First-principles data

## TbCr4Al8 [I4/mmm, tetragonal]
r²SCAN results
antiferromagnetic ordering temperature in the absence of 4f moments: 1720 K

## BaDyFe2O5 [Pmma, orthorhombic]
r²SCAN results
antiferromagnetic ordering temperature in the absence of 4f moments: 359 K
energy width of the spin-wave spectrum: 82 meV
fastest spin-wave speed: 32 km/s
spin-wave velocity along the slowest direction: 9.3 km/s